{"compound": "free-standing (011) slab of polar orthorhombic (Pca21) HfO2 with 8 cation layers", "system": "polar axis along c, 1 O per surface replaced by 2 Cl each, per 37 Å² cell", "method": "one-shot HSE06 on r2SCAN+rVV10 orbitals and geometries", "remark": "not checked against measurements; includes the effect of the field from its faces' net charge; it may have no barrier to the lower form; rough, as the bare film leaves this phase; only metastable", "reaction energy relative to the bare film per O replaced by 2 Cl, consuming HCl and releasing H2O (negative if favorable) [eV]": -1.345}
{"compound": "a free-standing (001) film of 6 cation layers cut from polar orthorhombic (Pca21) ZrO2", "system": "polar axis c, with 2 × (OH⁻ added on the positive face and H⁺ added on the negative face) per 27 Å² cell, faces named by its polarization as cut", "method": "HSE06 on r2SCAN+rVV10 geometries", "remark": "not checked against measurements; the film left that phase as it relaxed, and what it became depends on the search; rough, as the bare film leaves this phase", "ΔE_rxn per pair of charges added to the faces (clean-slab reference, H2O consumed, exothermic if negative) [eV]": -2.068}
{"compound": "a free-standing (001) film of 6 cation layers cut from polar orthorhombic (Pca21) Hf0.5Zr0.5O2", "system": "polar axis c, Hf and Zr in alternate planes, 1×2 cell, with 1 × (OH⁻ added on the positive face and H⁺ added on the negative face) per 53 Å² cell", "method": "one-shot HSE06 on r2SCAN+rVV10 orbitals and geometries", "remark": "not checked against measurements; includes the effect of the field from its faces' net charge; rough, as the bare film leaves this phase", "ΔE_rxn per pair of charges added to the faces (clean-slab reference, H2O consumed, exothermic if negative) [eV]": -0.148}